{"formula": "scheelite-type BiLiF4 (001) surface", "case": "8.4 Å film", "xc": "HSE06", "calculated band gap [eV]": 5.97}
{"formula": "Mo3W2V3", "sg": "No. 71", "xc": "PBEsol", "lowest optical phonon at the zone centre (negative if imaginary) [cm⁻¹]": 105.1}
{"formula": "Te2Se", "sg": "No. 186", "case": "sheet, 1 layer", "xc": "r2SCAN+D4", "hole mass (harmonic mean over directions) [m_e]": 0.622}
{"formula": "AuKRbP", "sg": "No. 40", "case": "neutral interstitial H atom, 32-atom cell, from the pure elements", "xc": "r²SCAN", "defect formation energy [eV]": 1.07}